Calculated properties

We ran r2SCAN+rVV10 on a freestanding Hf$_{0.5}$Zr$_{0.5}$O$_2$ membrane with (110) faces and 6 cation layers, derived from the tetragonal P42/nmc polymorph (indexed on a 3.6 × 3.6 × 5.2 Å cell, Hf and Zr in alternate planes, in-plane lattice relaxed, with areas as cut, bare) (remark: not checked against measurements) and found that its mean cation–O bond length for 2-coordinate O at the surface is 2.03 Å, its average Bader charge of 2-fold coordinated surface O is -1.27 e, its mean cation–O bond length for 4-coordinate O at the surface is 2.23 Å and its average Bader charge of 4-fold coordinated surface O is -1.33 e.